Simulation summary

[PBEsol] (110)-oriented GaFeMnMo surface (space group F-43m, No. 216), 6.1 Å film: electronic DOS in a window of about ±0.2 eV centered on the Fermi energy = 0.923 states/eV per atom, spin polarisation near the Fermi level = -11.58 %, largest atomic spin magnetic moment = 2.869 μB
[optPBE-vdW] (11-20)-oriented BiCa2S surface (space group R-3m, No. 166), 4.0 Å film (remark: doubtful): electronic DOS in a window of about ±0.2 eV centered on the Fermi energy = 0.135 states/eV per atom